| compound | symmetry | method | remark | result |
|---|---|---|---|---|
| BaAgBiTe3 | P21/m | PET-MAD-S 1.6 (machine-learned potential) | without LO-TO splitting | highest-frequency Γ mode without LO–TO splitting 123 1/cm |
| AuCoO2 | R-3m, No. 166 | r2SCAN meta-GGA | - | lattice constant a 2.887 Å; ρ 10.88 g/cm3; average nearest-neighbor distance 1.962 Å |
| K2SnHfSe4 | Imma, No. 74 | rSCAN | - | theoretical bandgap energy 0.60 eV |
| FeSnAl | I4mm, No. 107 | r2SCAN meta-GGA | - | volume per atom 15.4 A^3/atom |